Within LDA, MoW$_{4}$Ta (space group Pm) is found to have an electronic density of states near the Fermi level (within about 0.4 eV) of 0.438 states/eV per atom.
Al2SeS (space group Cm) was studied in HSE06+D3(BJ), where its theoretical energy gap equals 2.3 eV.
double perovskite YLiRb$_{2}$Br$_{6}$ was studied in HSE06, where its density equals 3.706 g/cc, its mean NN distance equals 2.972 Å, its a-axis length equals 11.02 Å and its average Br-site bond length (2 nearest neighbors) equals 2.754 Å. Experimentally, YLiRb2Br6 (phase not stated) has a density of 3.8 g/cm³ (Ce-doped).
Ga3AlN3P (space group P3m1) was studied in PBEsol, where its electronic density of states near the Fermi level (within about 0.2 eV) equals 0.061 states/eV per atom, its isotropic shear modulus μ (Hill approximation) equals 69.63 GPa, its E$_{Hill}$ equals 179.6 GPa, its second-order elastic constant C$_{11}$ equals 230.6 GPa, its second-order elastic constant C$_{12}$ equals 99.01 GPa and its second-order elastic constant C$_{13}$ equals 81.57 GPa.
V$_{2}$SiMoC$_{4}$ (space group P3m1) ((0001)-plane biaxial strain: -1.5%, cell clamped out of plane) was studied in HSE06, where its electronic density of states near the Fermi level (within about 0.2 eV) equals 0.302 states/eV per atom, its strain energy per atom equals 8.116 meV atom⁻¹ and its average of the two in-plane principal stresses (tension taken as positive) equals -7.876 GPa.
ordered W$_{0.5}$Mo$_{0.5}$ (space group C2/m) (in the unit cell of TaMo) was studied in TASK, where its electronic density of states near the Fermi level (within about 0.2 eV) equals 0.463 states/eV per atom.
Within HSE06, Bi$_{2}$Cu$_{4}$Ca (space group R$\bar{3}$m) is found to have a ΔH$_{f}$ of -0.2 eV per atom.
ScYGeO$_{5}$ (space group C2/c) was studied in r²SCAN, where its volume per atom equals 13 A^3/atom.
Within HSE06+D3(BJ), Br₄ClITi₂ (space group Pm) is found to have a ΔH$_{f}$ of -1.6 eV per atom.
RuW (space group P4/nmm) was studied in LDA, where its ΔH$_{f}$ equals 0.1 eV per atom.
Within PBEsol, ordered FrBr$_{0.75}$I$_{0.25}$ (space group Cmmm) (remark: without LO-TO splitting) is found to have a top zone-centre optical mode of 77 cm^-1.
GaCd$_{2}$PN$_{4}$ (space group Pmn2$_{1}$) was studied in PBEsol, where its bulk modulus equals 166 GPa.